Computed values

When Cu3VTeS3 (space group R3m) (element: Cu) is calculated with harmonic phonons in HSE06 (as a correction to r2SCAN's), the HSE06-calculated single-axis √⟨u²⟩ of Cu at T = 0 K is 0.0505 angstrom and the HSE06-calculated single-axis √⟨u²⟩ of Cu at T = 298 K is 0.119 angstrom. We ran harmonic phonons in HSE06 (as a correction to r2SCAN's) on CsCuSiS4 (space group I4/mcm) (element: Cu) and found that its HSE06-calculated single-axis √⟨u²⟩ of Cu at T = 0 K is 0.0512 angstrom and its HSE06-calculated single-axis √⟨u²⟩ of Cu at T = 298 K is 0.172 angstrom. We ran harmonic phonons in HSE06 (as a correction to r2SCAN's) on CuSc3O5 (space group Pbam) (element: Cu) and found that its HSE06-calculated single-axis √⟨u²⟩ of Cu at T = 0 K is 0.0519 angstrom and its HSE06-calculated single-axis √⟨u²⟩ of Cu at T = 298 K is 0.118 angstrom.